DFT results

A (10-11)-oriented surface of S1 Se2 Y4 [R-3m] (terminated by Se over Y and S) was studied in r2SCAN+rVV10, where its work function equals 3.38 eV.
Al on the Si site (Al_Si) in gamma-YDS was studied in r2SCAN with HSE06 band edges (remark: further charges may be stable), where its transition level above valence band (0/-1) equals 1.17 eV and its transition level below conduction band (0/-1) equals 5.56 eV.
Within HSE06 hybrid DFT, the complex formed by an O self-interstitial and Al on the Ga site (O_i–Al_Ga) in β-gallia [C2/m] (remark: the host may rearrange around Al_Ga–O_i(+2)) is found to have a binding energy (positive if they attract) (Fermi level at the host's own trapped hole's level) of 0.24 eV.
A Mg monovacancy (V_Mg) in C12H10MgO5S [C2/c] was studied in r2SCAN+rVV10 with HSE06 band edges (remark: further charges may be stable), where its unpaired electrons (charge 0) equals 2, its unpaired electrons (charge -1) equals 1 and its unpaired electrons (charge -2) equals 0.00.
Within r2SCAN+U, a neutral O monovacancy (V_O) in iron(II) pyrophosphate [P-1] (1a site (0, 0, 0), O-rich conditions) is found to have a defect formation energy of 4.17 eV.
Within r2SCAN meta-GGA, a (010)-oriented surface of thallium pentaphosphide [Pmc2_1] (terminated by Tl over P) is found to have a tensile surface stress averaged over directions of 0.1 N/m.
A (10-10)-oriented surface of Ca9 Ge3 N2 [P-3m1] (terminated by 2 Ca over CaGeN, 2 Ca and CaGeN) was studied in r2SCAN meta-GGA, where its work function equals 3.01 eV.
Within HSE06 hybrid DFT, an Al monovacancy (V_Al) in Al1 In3 N4 [Cm] is found to have a transition level above valence band (+3/+1) of 0.57 eV, a transition level below conduction band (+3/+1) of 0.84 eV, a transition level above valence band (+1/0) of 1.40 eV and a transition level below conduction band (+1/0) of 0.01 eV.
Within HSE06 hybrid DFT, the (02-21) surface of Sr4RhO6 [R-3c] (ending in O over O, Sr2O (out of Sr2O2) and O, from the bulk band edges) is found to have an electron affinity of 3.41 eV.
F on the S site (F_S) in Cu1 La3 S7 Si1 [P6_3] (Wyckoff 6c, x = 0.12, y = 0.59, z = 0.28, in the chemical potential limit that most favors the defect) was studied in r2SCAN with HSE06 band edges, where its formation energy with Fermi level at valence band top (charge +1) equals -0.57 eV and its formation energy with Fermi level at valence band top (charge -1) equals 3.98 eV.
Within r2SCAN+rVV10, Ba1 Pd1 Sr3 [I4mm] is found to have a nearest neighbours (Sr–Pd) of 2.99 Å and a nearest neighbours (Ba–Pd) of 3.06 Å.
C14H12Ag2N2O4 [C2/c] was studied in HSE06 hybrid DFT, where its computed layer band gap equals 3.32 eV.